DFT results

Within r2SCAN with HSE06 band edges, interstitial Pt (Pt_{i}) in polar orthorhombic ZrO2 (in the growth that favours it most, with chemical potentials relative to the elements of 0 eV for Pt) (remark: a lower state may be missing; the guest may have taken a host atom's site; not checked against measurements) is found to have a formation energy E_f of the defect with charge -2 for a Fermi level at the top of the valence band of 13.43 eV. Within a collision-limit estimate on PBE0-D3(BJ), the gas-phase reaction SiCl3(OCH2CF3) → SiCl3 + OCH2CF3 (remark: not checked against measurements) is found to have a maximum possible log10 k∞ at 200 °C, k∞ in s⁻¹ of -30.4, a maximum possible log10 k∞ at 300 °C, k∞ in s⁻¹ of -21.6 and a maximum possible log10 k∞ at 400 °C, k∞ in s⁻¹ of -15.4. Within hybrid DFT (HSE06), lanthanum and gadolinium co-doped monoclinic HfO2 (P21/c) on 3.12% and 3.12% of cation sites respectively, with 1.56% of O sites vacant for charge compensation (stress-free, one quasi-random Hf30LaGdO63 cell) is found to have a mean static dielectric constant at fixed strain of 17.6, an ε_min^S (static, smallest principal value) of 15.1, an intermediate principal value of the clamped static dielectric tensor of 18.3 and a largest principal static relative permittivity ε^S of 19.3. Within RPBE on rescaled PBEsol geometries, the step along [1-210] (that of faces tilted towards (10-10)) on the (10-11) surface of Ru in P63/mmc (unreconstructed, terrace ending in a close pair of planes, one layer high, from the vicinal (40-43) surface with terraces 18.2 Å wide, lowest-energy edge termination in PBEsol, whose least coordinated atom is Ru with 8 neighbours) (remark: the same calculation in r2SCAN+rVV10 missed its lab check; depends on the convention for the terraces' area, here their perpendicular projection) is found to have an energy to form one repeat length of step edge of 241 meV and a step energy per unit length of 88.2 meV/Å. Within LC-ωPBE-D3(BJ)/SMD//B3LYP-D4, the In-As hydrolysis step in acidic wet etching of InAs (modeled by the In(OH)2(H2O)-AsH2 cluster) with aqueous H3O⁺ (3 further explicit waters, etchant at 1 mol/L, hydrolysis) (remark: this method missed its lab check; includes the metal's uptake of water; the metal may hold too few waters) is found to have a Gibbs free energy of association of the separated reactants into the reactant complex at 25 °C of -31.6 kJ/mol, a Gibbs energy of the first transition state relative to the separated reactants (3 H transfers, 25 °C) of 50.2 kJ/mol, a free energy ΔG of the uncleaved intermediate (no group other than water added to the metal) measured from the separate reactants at 25 °C of -6.8 kJ/mol, a G_rel(TS2) at 25 °C (In–As bond rupture, isolated reactants = 0) of 21.4 kJ/mol and a Gibbs free energy of the product complex relative to the separated reactants at 25 °C of 10.2 kJ/mol. Within DFT (LDA), polar o-phase (Pca21) HfO2 containing uncompensated O vacancies at a site concentration of 1.56% ((001) film at -2% biaxial strain, Hf32O63 cell, single domain, axis 1 the long one and 3 along the polarization as counted from fluorite) (remark: not checked against measurements) is found to have an e33 of -1.08 C m⁻², an e31 of -0.75 C m⁻², an e32 of -1.42 C m⁻², an e15 of 0.01 C m⁻² and an e24 of 0.85 C m⁻². An O atom (bonded to 1 In, 2 Ga and 1 Zn; 3.92 Å from the defect) at an O vacancy holding one H (charge +1; as H on metal; the missing O was bonded to 2 In and 1 Zn; nearest metals In at 2.1 Å, In at 2.1 Å, Zn at 2.7 Å, Zn at 3.6 Å and Zn at 3.6 Å) in InGaZnO4 (amorphous, low density, 5.53 g/cm³) was studied in DFT (r2SCAN) (remark: such values missed their lab check; a learned potential made the glass), where its C_Q(¹⁷O) equals 4.03 MHz and its ηQ equals 0.13. Within PBEsol ΔSCF on r2SCAN+rVV10 geometries, a surface Mo atom (bonded to O and 10 Mo, and to Cl of the adsorbate; 1.1 Å below the adsorbate-free surface's top heavy atom) beside intact adsorbed AlMe2Cl on Mo(110) surface with a 1/2 ML (2×1) oxygen overlayer in threefold sites (coverage 0.89 per nm²) (remark: its lab check passed, but had no case like this; at best metastable, as a reacted form is lower) is found to have a BE(Mo 3d5/2) relative to the Fermi edge with single-line experimental calibration of 228.14 eV and a Mo 3d5/2 core-level shift with respect to the substrate line of 0.24 eV. Within B2GP-PLYP-D3(BJ)//ωB97X-D3(BJ), gaseous SeMe(iPr) (name: isopropyl(methyl)selenium) (remark: not checked against measurements; the ion is at best metastable) is found to have an adiabatic EA with the anion optimized to a complex of weakly interacting fragments of -0.60 eV and an anion VDE (anion is a weakly bound complex of fragments) of 1.87 eV. the process AgBr(g) + e⁻ → Ag(g) + Br⁺(g) + 2e⁻ was studied in PBE0-D3(BJ)//ωB97X-D3(BJ) (remark: not checked against measurements; includes a large, rough spin-orbit shift), where its 0 K thermochemical threshold energy equals 14.50 eV. Within hybrid DFT (HSE06), O on N's site next to a vacancy of N in wurtzite AlN in P63mc (charge +1, spin 1/2, about Cs symmetry, nucleus: N with 4 Al at 1.87 to 1.90 Å, 3.68 Å from the atom with the most spin, mean of 2 alike) is found to have a PAW-sphere p spin population of the atom of 0.014 electrons. the breaking of the Si-O bond in a cluster model of SiO2, Si(OSiH3)2F-OSiH3, on reaction with HCl in the aqueous phase (3 further explicit waters, etchant at 1 mol/L, its parts already together, associative path) was studied in LC-ωPBE-D3(BJ)/SMD//B3LYP-D4 (remark: this method missed its lab check; the change with temperature is unreliable), where its log₁₀(k_TST/s⁻¹) per bond (80 °C, [preassociated etchant] = 1 M) equals -1.6. layered hexagonal (held flat) GaN with Mg on 16.7% of the cation sites and Si on 16.7% of the cation sites (stress-free, one quasi-random Ga32Mg8Si8N48 cell) was studied in r2SCAN+rVV10 (remark: the same calculation in HSE06 missed its lab check), where its calculated band gap Eg (counting any defect levels) equals 1.97 eV. Within DFT (r2SCAN), an O atom (bonded to 1 In, 1 Ga and 2 Zn at 1.87 to 2.33 Å) in amorphous In-Ga-Zn oxide (In:Ga:Zn = 2:2:1) (defect-free, quenched sample 6) (remark: such values missed their lab check; a learned potential made the glass) is found to have a C_Q(¹⁷O) of 4.06 MHz and a ηQ of 0.76. W((CH3)3CN)(N(CH3)2) adsorbed on Si-terminated tetragonal WSi2(112) was studied in rev-vdW-DF2, where its sum of net atomic Bader charges over the adsorbate equals -0.26 e, its ΔΦ upon adsorption (1 adsorbate per 1.24 nm²) equals -0.90 eV and its maximum harmonic vibrational wavenumber of the adsorbate equals 3023 cm⁻¹. The etch step F2(g) → F (on a further Si) + F (on a further Si), with the surface's Si-Si parted (the first reaction of F2 near the Si-Si dimer bond of (*O)2(*SiH)SiH; O inserted in two of its back bonds) on Si(100)-(2×1), with one H on each dimer atom (1.18 nm² cell) was studied in ωB97M-V//r2SCAN+rVV10 (remark: not checked against measurements), where its product energy with respect to the separated reactants equals -7.12 eV. Within r2SCAN + T-matrix and Boltzmann transport, a substitutional Mg impurity at the Al site (MgAl) in α-Al2O3 in R-3c, #167 (charge -1, no free-carrier scattering, 1e20 defects/cm³, averaged over directions) (remark: this method missed its lab check on dopants that give free carriers) is found to have a lattice thermal conductivity at room temperature with defect scattering from the mass difference only of 39.5 W/m·K. Within LAK on r2SCAN geometries, a Zn atom (bonded to 4 O; to 3 O without the defect; 3.58 Å from the defect) at interstitial H (charge -1; as H on metal; nearest metals In at 1.8 Å, In at 1.9 Å, Zn at 3.1 Å, In at 3.3 Å and Ga at 3.3 Å) in a-InGaZnO (In:Ga:Zn = 4:1:1) (remark: such values missed their lab check; a learned potential made the glass; usually not the lowest form at this charge) is found to have a ⁶⁷Zn C_Q of -17.6 MHz. Within ωB97M-V//ωB97X-D3(BJ), formation of the O⁺ fragment ion from gaseous S(O)H⁺ by neutral loss of SH (remark: not checked against measurements; unsure, as CCSD(T) disagrees) is found to have a dissociation energy D_0 of 8.04 eV. An O atom (neighbours Zn at 1.96 Å (which has 4 O), Zn at 1.97 Å (4 O), In at 2.21 Å (6 O), Zn at 2.27 Å (5 O); 2.59 Å from the defect) at interstitial H (charge -1; as H on metal; nearest metals Ga at 1.6 Å, Zn at 2.1 Å, In at 3.1 Å, Zn at 3.2 Å and In at 3.3 Å) in a-InGaZnO (In:Ga:Zn = 3:1:2) was studied in HSE06 ΔSCF on r2SCAN geometries (remark: not checked against measurements; a learned potential made the glass; usually not the lowest form at this charge; includes a lasting rearrangement of the glass; without the cell's charged background, about 0.2 eV higher per unit of positive charge), where its ΔEB(O 1s) with respect to the pristine-film O average equals -0.69 eV. Within HSE06 + Boltzmann transport with a constant mean free path, L12 Pd3Sn (r2SCAN structure) (remark: the same calculation in r2SCAN missed its lab check) is found to have an ordinary Hall coefficient R0 in the weak-field limit at 295 K (negative for electron-like carriers) of 31.5 ×10⁻¹⁰ m³/C. the gas-phase reaction Ge(NMe2)4 + H2O → Ge(NMe2)3(OH) + HNMe2 was studied in CCSD(T)//PBE0-D3(BJ) (remark: not checked against measurements; the barrier from the reactants' complex may be much higher), where its one-step barrier height in enthalpy at 298 K with respect to the free reactants equals 75.0 kJ/mol. Within DFT-PBEsol, rutile TiO2 with 1 Al for Ti and 1 interstitial H in 8 formula units (lowest arrangement found, (001) film at +2% biaxial strain, space group P1, the ideal rutile cell's axes a ≤ b, single domain at 0 K and fixed strain) (remark: the same calculation in r2SCAN+rVV10 missed its lab check; the cell is polar, so this may be a frozen ferroelectric's response; undoped rutile TiO2 comes out much too soft) is found to have a lowest eigenvalue of ε(0) of 59.9, a principal static dielectric constant ε2 (ε1 ≤ ε2 ≤ ε3) of 76.4 and a largest principal component of the total (electronic + ionic) static dielectric tensor of 188. Zn-Mo co-doped wurtzite GaN with 6.25% Zn and 2.08% Mo on the cation sites (stress-free, one quasi-random Ga44Zn3MoN48 cell) was studied in DFT (LDA) (remark: not checked against measurements), where its vL along c at constant D equals 7.85 km s⁻¹.